First-principles data

According to RPBE-D3(0) on r2SCAN+rVV10 geometries, free-standing graphene with a single C vacancy whose 3 rim atoms are replaced by N (in a periodic sheet of 71 atoms) has a net spin moment of 0.89 μB.

At the harmonic transition-state theory on RPBE//rev-vdW-DF2 level, the reaction Ru(dmbd)(CO)3* → Ru(CO)3* + dmbd* on Ru(10-15) precovered with 11.8 H per nm² (1.69 nm² cell, dmbd: 2,3-dimethylbutadiene) (remark: an adsorbed state may be short-lived; it may split as it lands; DFT didn't follow the whole path; may be too fast, as any rise to the separated fragments isn't counted; the reactant is unbound in this method, so this means little) shows a log10 of the forward rate constant in s⁻¹ (200 °C) of 3.0, a log10 of the forward rate constant in s⁻¹ (300 °C) of 4.5 and a log10 of the forward rate constant in s⁻¹ (400 °C) of 5.5.

At the r2SCAN level, As on Ga's site at the As core of the Frank partial of vacancy type in GaAs [F-43m] (Burgers vector 1/3⟨111⟩, line along ⟨110⟩, fault plane (111), lowest core structure found, one defect per 16.0 Å of line) shows a distance from As to its nearest atom (at the core, charge 0) of 2.43 Å, a Löwdin charge of As (at the core, charge 0) of 0.17 e, a distance of its best site from the core's centre (charge 0) of 2.2 Å and an excess Voronoi volume of its best site in the clean core (charge 0) of 2.6 %.

At the r2SCAN+rVV10 level, a top Ca atom (originally bonded to 5 O) carrying 2 Cl and 1 NH3 (the surface has 2 H on its O atoms) on bare CaO(100) (1.37 nm² cell) (remark: a state may be metastable) shows a Bader charge of the Ca atom of 1.57 e, a total Bader charge of the ligands of -1.66 e, an outward displacement of the Ca atom of 0.92 Å, a length of the Ca atom's shortest bond to the surface of 2.27 Å and a number of the Ca atom's remaining bonds to the surface of 3.

At the PBEsol ΔSCF on HSE06 geometries level, a Si atom (bonded to 2 Si at 2.36 to 2.37 Å and 1 Ge at 2.56 Å; 2.0 Å from the defect's centre; 0.8 Å into the Si from the interface) at a Ge vacancy (charge 0; 0.7 Å into the Si0.5Ge0.5 from the interface) in a stack of pseudomorphic Si0.5Ge0.5 on Si(001) (remark: atoms' shifts narrowly missed their lab check; one small model of the interface; includes a wider rearrangement of the stack; atoms move off their sites; the frozen core made Si's shifts 12% too large in test molecules) shows a core-level Si 2p binding-energy shift (relative to the same atom without the defect) of -0.12 eV, an initial-state part of the Si 2p shift (relative to the same atom without the defect) of 0.33 eV and a final-state (screening) part of the Si 2p shift (relative to the same atom without the defect) of -0.45 eV.

At the r2SCAN+rVV10 on rev-vdW-DF2 geometries level, an ordered monolayer of the alcohol C4H10O (R-OH → RO* + H*, R = butyl, H* on a surface anion) on adsorbate-free rutile-type SnO$_{2}$(110) (remark: not checked against measurements; sensitive to the slab's thickness; a small difference, which magnifies errors; at one density or more, protons moved, so the layer isn't quite the equation's product) shows a reaction energy per added molecule (on going from 3.11 to 4.66 per nm², negative if favourable) of -1.4 eV.

At the HSE06 ΔSCF on HSE06+D3(BJ) geometries level, a Mo atom (bonded to 5 S at 2.36 to 2.40 Å and 1 Cl at 2.81 Å; bonded to the added Cl; 3.0 Å into the monolayer MoS2 from the other interface) at Cl on S's site with added H (charge 0; spin moment 2 μB; 0.5 Å into the monolayer MoS2 from the interface) in a stack of 1L MoS$_{2}$ covered by amorphous HfO$_{2}$ (remark: atoms' shifts narrowly missed their lab check; one small model of the interface; the mean of any spin-split line) shows a core-level Mo 3d binding-energy shift (relative to the mean line inside the monolayer MoS2 without the defect) of -0.79 eV.

At the r2SCAN-D4//ωB97X-D3(BJ) level, the gas-phase formation of InI$_{3}$ and HCl from InClI$_{2}$ and HI by protonolysis (remark: the same calculation in ωB97M-V missed its lab check on activation energies; the saddle lies below the separated products) shows an activation enthalpy at 298 K (from separated reactants, singlet path) of -29.4 kJ/mol.

At the r2SCAN on HSE06 geometries level, Na on Al's site in α-Al2O3 [R-3c] (charge -1, spin 1/2, about C1 symmetry, nucleus: Al with 6 O at 1.86 to 1.97 Å, 2.92 Å from the atom with the most spin) (remark: the isotropic part lacks core polarization) shows an isotropic ²⁷Al hyperfine coupling a of -7.07 MHz and an axial ²⁷Al hyperfine coupling b (A∥ = a + 2b) of 0.62 MHz.

According to B3LYP-D4/C-PCM, the second transition state in the aqueous cleavage of the Si-O bond of SiH3-OH by water (helped by H3PO4) (3 further explicit waters, etchant at 1 mol/L, associative path; at this point: Si-O breaks and H transfer) has a Si-O distance (bond to the leaving group) of 2.072 Å and a magnitude of the imaginary frequency of 593 cm-1.

At the ωB97M-V/C-PCM//B3LYP-D4 level, the aqueous cleavage of the Si-N bond of Si(NH2)(OH)2-NHSiH3 (a cluster model of silicon nitride) by H2PO4⁻ (3 further explicit waters, etchant at 1 mol/L, associative path) (remark: this method missed its lab check; the change with temperature is unreliable; probably overstates the barrier, as another protonated group would leave first; ωB97M-V's Si-N barriers are far below those from measured etch rates) shows a log10 of the Eyring rate per bond in s⁻¹ (80 °C, 1 mol/L of etchant) of 6.0 and a log10 of the Eyring rate per bond in s⁻¹ (160 °C, 1 mol/L of etchant) of 6.6.

According to DD-r2SCAN, S on O's site next to Y on Hf's site in monoclinic HfO2 [P21/c] (in its lowest form at each charge) (remark: not checked against measurements) has a lowest principal value of the elastic dipole (positive if it expands the crystal) (charge +3, Fermi level at the valence band top) of 16.3 eV, a middle principal value of the elastic dipole (positive if it expands the crystal) (charge +3, Fermi level at the valence band top) of 21.8 eV and a highest principal value of the elastic dipole (positive if it expands the crystal) (charge +3, Fermi level at the valence band top) of 31.6 eV.

According to HSE06 on r2SCAN geometries, an O atom (bonded to 1 Ga and 2 Zn; to 1 In, 1 Ga and 2 Zn without the defect; 1.82 Å from the defect) at interstitial H (charge -1; as a hydroxyl; nearest metals Zn at 2.6 Å, Zn at 2.6 Å, Zn at 2.6 Å, Ga at 2.7 Å and Zn at 2.7 Å) in amorphous phase of In-Ga-Zn-O with 1:3:6 cation stoichiometry (remark: such values missed their lab check; a learned potential made the glass; metals trap two of the electrons, and in HSE06 such forms are almost never as stable as charge +1; includes a lasting rearrangement of the glass) has a quadrupole coupling C_Q of ¹⁷O of 4.70 MHz.

According to rev-vdW-DF2, the reaction SiCl2N(CH3)2* → SiClN(CH3)2* + Cl* on Si/Ti-terminated Ti5Si3(0001) (remark: this method missed its lab check; the program warned about an electronic state; the barrier may be too low, as DFT didn't follow the whole path) has an activation barrier from the adsorbed reactant of 0.88 eV.

At the LDA level, HfO$_{2}$ in the tetragonal P42/nmc phase with 6.25% lanthanum and 6.25% vanadium substitution on the cation sublattice (stress-free, one quasi-random Hf28La2V2O64 cell) (remark: the same calculation in r2SCAN+rVV10 missed its lab check; the tetragonal cell is distorted, and is tetragonal only on average) shows an energy relative to the polar Pca21 phase of -22.6 meV per formula unit.

At the r2SCAN+rVV10//rev-vdW-DF2 level, the reaction Al(iPr-amd)Cl2* → AlCl2* + iPr-amd* on Al-terminated NiAl(100) (iPr-amd: N,N'-diisopropylacetamidinate) (remark: this method puts whole depositions too far uphill) shows a reaction energy (each species adsorbed separately) of -0.04 eV.